{"compound": "Ga₂SiTe", "space_group": "I4̄2d", "system": "As_Si defect, 1 out of 8", "method": "PBEsol", "calculated largest gap near E_F [eV]": 0.587, "calculated highest occupied to lowest unoccupied eigenvalue gap [eV]": 0.000}
{"compound": "SnSi₃", "space_group": "Pm", "system": "Sb_Sn defect (site 3 of 3), 1 out of 6", "method": "r²SCAN", "D(E) averaged from about 0.4 eV below to about 0.4 eV above E_F [states/eV per atom]": 0.195}
{"compound": "Sc6PtTe2", "space_group": "P31m", "system": "neutral Sc interstitial, 27-atom cell", "method": "r²SCAN+SOC", "D(E) averaged from about 0.4 eV below to about 0.4 eV above E_F [states/eV per atom]": 0.885}
{"compound": "CaAuBi₂(100)", "space_group": "I4/mmm", "system": "d_slab = 4.7 Å", "method": "HSE06", "remark": "doubtful", "vacuum work function [eV]": 3.9}
{"compound": "nickel disulfide", "system": "film with its surfaces parallel to the (100) planes, ~9 Å thick, outermost S replaced by Te", "method": "HSE06", "D(E) averaged from about 0.2 eV below to about 0.2 eV above E_F [states/eV per atom]": 0.459}
{"compound": "Ru₅Ir₄(100)", "space_group": "I4/mmm", "system": "d_slab = 8.0 Å", "method": "LDA", "D(E) averaged from about 0.2 eV below to about 0.2 eV above E_F [states/eV per atom]": 1.347}
{"compound": "LaTl₅Te₄(100)", "space_group": "C2/m", "system": "d_slab = 9.9 Å", "method": "HSE12", "calculated electronic band gap [eV]": 2.0}
{"compound": "Sr₂Pd₄GeBi₃", "space_group": "P4̄m2", "system": "V_Bi× defect (5-fold site), 30-atom cell, μ_i = μ_i(pure element)", "method": "r²SCAN", "defect formation energy [eV]": 1.9}
{"compound": "Zn₅S₂Se₃", "space_group": "Cm", "system": "P_Se defect (site 2 of 3), 1 out of 9", "method": "r²SCAN", "substitution energy E_sub [eV]": 2.1}
{"compound": "tungsten(VI) dichloride dioxide", "system": "S_Cl defect in a sheet, 12.5% S substitution", "method": "HSE06", "remark": "doubtful", "calculated largest gap near E_F [eV]": 1.291}
{"compound": "CsGaBiH", "space_group": "P3m1", "system": "V_Ga× defect, supercell of 36 atoms", "method": "r²SCAN", "mean outward relaxation of the nearest neighbours around the defect [angstrom]": -1.338, "largest host-atom relaxation distance [angstrom]": 1.895}
{"compound": "YRuSb₂", "space_group": "P4/nmm", "method": "HSE06", "D(E) averaged from about 0.2 eV below to about 0.2 eV above E_F [states/eV per atom]": 0.301}
{"compound": "W7Mo5", "space_group": "Cmmm", "system": "neutral Mo-on-W antisite (site 2 of 3), 24-atom cell, Mo-rich", "method": "PBEsol", "defect formation energy [eV]": 0.0}
{"compound": "TiTaZnC(112̄0)", "space_group": "R3m", "system": "d_slab = 9.2 Å", "method": "GAM", "remark": "doubtful: it includes the strain energy of another functional's geometry", "surface formation energy [J/m2]": 2.5}
{"compound": "scandium(III) selenide", "system": "Cd_Sc defect in a sheet, 1 out of 14", "method": "r²SCAN+rVV10", "calculated largest gap near E_F [eV]": 1.696, "calculated highest occupied to lowest unoccupied eigenvalue gap [eV]": 0.000}
{"compound": "Ti₄CrC₂N₃", "space_group": "R3m", "system": "F_N defect (site 1 of 3), 1 out of 12", "method": "r²SCAN", "substitution energy E_sub [eV]": -0.5}
{"compound": "Fe4Co2SnSi", "space_group": "P-4m2", "system": "Cu substituting for Fe (13-fold site), 1 in 16", "method": "PBEsol", "D(E) averaged from about 0.4 eV below to about 0.4 eV above E_F [states/eV per atom]": 0.743, "spin polarization P close to the Fermi level [%]": -21.44, "total magnetic moment per cell [Bohr magnetons]": 39.65, "highest spin magnetic moment among all atomic sites [Bohr magnetons]": 2.768}
{"compound": "Mg2Pd5Au5", "space_group": "C2/m", "method": "PBEsol", "calculated electronic band gap [eV]": 0.0}
{"compound": "niobium nitride", "space_group": "P6̄2m", "system": "Mo_Nb defect (3-fold site), 1 out of 18", "method": "r²SCAN+SOC", "remark": "doubtful: it includes the strain energy of another functional's geometry", "substitution energy E_sub [eV]": 1.7}
{"compound": "Au₅Cu₇", "space_group": "C2/m", "system": "V_Au× defect (next to 2 Au and 10 Cu), 36-atom supercell, Au-rich conditions", "method": "PBEsol", "defect formation energy [eV]": 1.5}
{"compound": "CrPd₈(100)", "space_group": "I4/mmm", "system": "d_slab = 8.2 Å", "method": "PBEsol", "remark": "not the ground state", "D(E) averaged from about 0.2 eV below to about 0.2 eV above E_F [states/eV per atom]": 1.769, "spin polarization P close to the Fermi level [%]": 35.74, "highest spin magnetic moment among all atomic sites [Bohr magnetons]": 2.724}
{"compound": "Mn4Fe8CoNi", "space_group": "C2", "method": "SevenNet-0 (machine-learned potential)", "V/N [Å3/atom]": 11}
{"compound": "GeBi2S2Te2", "space_group": "R3m", "method": "rVV10", "calculated electronic band gap [eV]": 0.6}
{"compound": "Rh2In2Sn", "space_group": "P4/mbm", "method": "LDA", "D(E) averaged from about 0.2 eV below to about 0.2 eV above E_F [states/eV per atom]": 0.460}